BiTlCl<sub>6</sub> (R3, no. 146) / optB86b-vdW / calculated E<sub>gap</sub> 2.07 eV